First-principles data

With r2SCAN+rVV10 shifted to the HSE06 gap, we obtain for Rb5NdO4 (Pmmn) (remark: 4f levels left out) an absorption threshold for vertical transitions at α = 1 μm⁻¹ of 4.00 eV, a calculated absorption threshold measured from the band-gap energy of 1.03 eV, an absorption threshold for vertical transitions at α = 10 μm⁻¹ of 4.54 eV, an absorption coefficient at 589 nm from direct transitions of 0.00 per μm and a η$_{max}$ of an ideal 0.5 μm thick solar cell (direct transitions only) of 0.6 %. Calculations on ULaCl$_6$ (P$\bar{6}$, No. 174) with r2SCAN+U shifted to the HSE06 gap yield an absorption threshold for vertical transitions at α = 1 μm⁻¹ of 3.20 eV, a calculated absorption threshold measured from the band-gap energy of 0.14 eV, an absorption threshold for vertical transitions at α = 10 μm⁻¹ of 5.84 eV, an absorption coefficient at 589 nm from direct transitions of 0.00 per μm and a η$_{max}$ of an ideal 0.5 μm thick solar cell (direct transitions only) of 1.8 %.